{"formula": "Ti2GeNiSi2", "sg": "C2", "xc": "optB88-vdW", "remark": "doubtful: it includes the strain energy of another functional's geometry", "energy of mixing from Ti2GeSi3 and Ti2GeNi3 in the C2 structure [meV/atom]": 124.2}